r²SCAN gives PdAu5In2 [Pbam, no. 55] a ΔHf of -0.2 eV/atom. r²SCAN+U predicts that Mn3Cr2V(PO4)6 [P1, no. 1] has a ΔHf of -2.3 eV/atom. r²SCAN predicts that ErMo6Se8 [R-3] has a ΔHf of -0.8 eV/atom. r²SCAN gives Ti2NbGa [Cmcm, no. 63] a ΔHf of -0.4 eV/atom. r²SCAN gives CdNbO3F [P21/m, no. 11] a ΔHf of -2.6 eV/atom. r²SCAN gives Ni15Al4Ge [P4/mmm, no. 123] a ΔHf of -0.4 eV/atom. r²SCAN+rVV10 predicts that TaSb3S8 [R-3m, no. 166] has a ΔHf of -0.5 eV/atom. r²SCAN predicts that CaZr2S4 [Cmcm, no. 63] has a ΔHf of -2.0 eV/atom. r²SCAN gives Y4Pd5Pt [C2/m] a ΔHf of -1.0 eV/atom. r²SCAN+rVV10 gives wurtzite HgS [P63mc] a ΔHf of -0.2 eV/atom. In the lab, HgS (α (cinnabar), P3121) shows a formation enthalpy of -58.2 kJ/mol (298 K). r²SCAN predicts that CrTh3N6 [Cmc21, no. 36] has a ΔHf of -1.6 eV/atom. r²SCAN predicts that Y5In2Ga [Pbam, no. 55] has a ΔHf of -0.5 eV/atom. r²SCAN predicts that Zr2V4Co3C3 [C2/c, no. 15] has a ΔHf of -0.5 eV/atom. r²SCAN predicts that CaMg9Zn2 [I41/amd, no. 141] has a ΔHf of -0.1 eV/atom. r²SCAN+rVV10 gives Ag2AuAsTe4 [P2/m] a ΔHf of 0.0 eV/atom. r²SCAN predicts that SrAg5In7 [Imm2, no. 44] has a ΔHf of -0.2 eV/atom.